## C interstitial near the amorphous Al2O3/amorphous InGaZn4O7 interface, 3.5 Å into the amorphous InGaZn4O7 from interface 2, bonded to 3 O at charge +4, bonded to 1 In + 2 O at charge +2
r2SCAN results
remark: one site in one model; one charge is only metastable; the glass itself may hold the carrier; includes a wider rearrangement of the stack; not converged with the cell's size; the same calculation in HSE06 missed its lab check
ε(+4/+3) − E_VBM, a-InGaZn4O7: 2.06 eV

## V_O plus 2 N replacing 2 neighboring O, near the a-HfO2/a-InGaZn4O7 heterointerface, depth in a-HfO2 = 0.2 Å, relative to interface 1
HSE06 results
remark: one site in one model; the glass itself may hold the carrier; involves a charge at which two N have bonded as N2 or its anion; the defect moves or rebonds away from this site; its depth differs with its charge; this method missed its lab check
ε(+6/+5) − E_VBM, a-InGaZn4O7: 2.43 eV